DFT results

CaLa2Ir2 (space group No. 127) by r²SCAN → shear elastic modulus 23.0 GPa, elastic modulus (E) 62.8 GPa, lateral contraction ratio ν 0.37, mass density 9.26 g/cc, bulk modulus 77.9 GPa, universal anisotropy index (5G_V/GR + KV/KR − 6) 0.20
Ba2PdSn3 (space group No. 69) by r²SCAN → electron occupation of the 5p subshell per barium atom 6.0, Ba 5p-band center vs. EF (occupied states) -13.73 eV, electron occupation of the 4d subshell per palladium atom 9.5, Pd 4d-band center vs. EF (occupied states) -2.57 eV, electron occupation of the 5s subshell per tin atom 1.5, Sn 5s-band center vs. EF (occupied states) -7.18 eV
K3NaPa2Se6 (space group No. 12) by HSE06 → computed lowest direct bandgap 2.12 eV
BaBiO(BO3) (space group No. 12) by r²SCAN → conduction-band effective mass 0.82 m_0
CsLuZnTe2Se (space group Cmcm) by r²SCAN+rVV10 → energy above the convex hull 9 meV/atom, cohesive energy per atom 3.83 eV per atom, mass density 6.10 g/cc, DFT+SOC formation energy -1.366 eV per atom
KTlO2 (space group No. 166) by r²SCAN → energy spacing of the two uppermost valence bands 0.00 eV
LiYHfS4 (space group No. 74) by HSE06 → computed E_gap 2.25 eV
Pu2Cl3F (space group No. 12) by r²SCAN+rVV10 → E_form -2.62 eV per atom
Mn5Pt6Ga (space group No. 71) by r²SCAN → N(EF) including spin-orbit coupling 0.29 per eV per atom
AlBr2Cl (space group No. 38) by r²SCAN+rVV10 → aluminum electric field gradient (Vzz) -0.31 ×10²¹ V/m², aluminum electric field gradient (EFG) asymmetry parameter 0.35, unsigned quadrupole coupling constant (QCC) of Al 1.10 MHz, position of the highest-frequency peak in the aluminum NQR spectrum 0.323 MHz, chlorine electric field gradient (Vzz) -13.0 ×10²¹ V/m², chlorine electric field gradient (EFG) asymmetry parameter 0.08
BaRhZn2Ga (space group P4/mmm) by r²SCAN → position of the highest-frequency peak in the zinc NQR spectrum 12.2 MHz, gallium electric field gradient (Vzz) -19.7 ×10²¹ V/m², gallium electric field gradient (EFG) asymmetry parameter 0.00, unsigned quadrupole coupling constant (QCC) of Ga 81.5 MHz, position of the highest-frequency peak in the gallium NQR spectrum 40.7 MHz
SrGdCuSe3 (space group No. 62) by r²SCAN+rVV10 → hole effective mass along [010] 0.50 m_0, hole effective mass along a 1.4 m_0, effective mass of holes in the c direction 2.1 m_0